Computed values

Compound	Symmetry	Functional	Plasma energy ħω_p [eV]	r.m.s. Fermi speed [×10⁵ m/s]	ρλ [×10⁻¹⁶ Ω m²]	Lowest Drude plasma frequency [eV]	Plasma frequency along the direction where it is highest [eV]	ρ_0λ along the best axis [×10⁻¹⁶ Ω m²]
Cr2Ni6Pd	C2/m	DFT-r2SCAN	2.54	1.62	14.3	2.28	2.96	11.9
In3Mg2Ca3	Immm, #71	DFT-r2SCAN	3.89	6.51	23.4	3.49	4.48	18.9
Ga2Pt9W	P4/mmm, #123	DFT-r2SCAN	2.59	2.77	22.2	1.79	2.90	17.4
BaRh2InGa	P4/nmm	DFT-r2SCAN	3.00	3.89	23.2	1.99	3.39	18.4
SrCo3Ge2	P63/mmc	DFT-r2SCAN	3.41	3.96	21.8	1.18	4.09	15.6
Al8Ga2Pd	C2/m, #12	DFT-r2SCAN	8.02	10.7	8.67	7.40	8.82	7.29
Al5AuPtLa	Imm2, #44	DFT-r2SCAN	4.58	7.29	17.8	4.16	4.83	16.1
Sn2PdSr2	C2/m, #12	DFT-r2SCAN	2.96	4.59	27.6	2.21	3.70	18.2